Simulation summary

With DFT (r2SCAN), we obtain for zinc-site iridium in ordered ZnSe0.25S0.75 (space group #215) (alloy with an ordered atomic arrangement) a distance from the Ir atom to its nearest neighbour, S (charge -2) of 2.35 Å and a displacement of the Ir atom from the lattice site (charge -2) of 0.73 Å.